formula & space group & case & theory & distance from the Ta atom to its nearest neighbour, As (charge +1) [Å] & displacement of the Ta atom from the lattice site (charge +1) [Å] & distance from the Ta atom to its nearest neighbour, As (charge 0) [Å] & displacement of the Ta atom from the lattice site (charge 0) [Å] \\
\hline
luzonite Ga3AlAs4 & P-43m & Ta on Al's site, an ordered alloy & r2SCAN meta-GGA & 2.52 & 0.01 & 2.53 & 0.01 \\